{"compound": "InGaZnO4", "space_group": "P2/m", "system": "Pt on Ga's site, Ga and Zn ordered in rows, charge +2, spin 1/2, about C1 symmetry, nucleus: Pt with 5 O at 1.85 to 2.03 Å, part of the defect and with the most spin", "method": "r2SCAN on HSE06 geometries", "site spin magnetisation (Voronoi-cell integration) [electrons]": 0.412}
{"compound": "beta-Si3N4", "space_group": "P63/m", "system": "C on N's site next to O on N's site, charge 0, Cs symmetry, local vibrational mode: the only one, mainly a stretch of Si-C", "method": "PBEsol at r2SCAN's lattice", "harmonic vibrational frequency [cm-1]": 1172}